Formula, Space group, Functional, Result
RuCoNi2Al6, P3m1, SG4, density of states within about 0.2 eV of the Fermi level 0.588 states/eV per atom
Ta3W2Mo3, Immm, LDA (VWN), density of states within about 0.2 eV of the Fermi level 0.466 states/eV per atom
CaLa2CoO6, R-3, PBEsol, density of states within about 0.2 eV of the Fermi level 0.602 states/eV per atom; spin polarisation near the Fermi level -99.97 %; shear modulus (Hill average) 46.75 GPa; Young's modulus (Hill average) 126.2 GPa; elastic constant C11 225.0 GPa; elastic constant C12 99.68 GPa
RhIrNi2Al4, Pmm2, BLYP, density of states within about 0.2 eV of the Fermi level 0.426 states/eV per atom